Simulation summary

| compound | space group | functional | distance to the next valence band [eV] |
|---|---|---|---|
| Cl$_{5}$Fr$_{2}$OPa | I4mm, No. 107 | r²SCAN+rVV10 | 0.07 |